Calculated properties

Task: estimate the r2SCAN+SOC result for tetragonal BaIr4Si4(001) surface in I4/m (8.2 Å thick film) (remark: doubtful: it includes the strain energy of another functional's geometry).
Answer: E_surf 1.65 J/m^2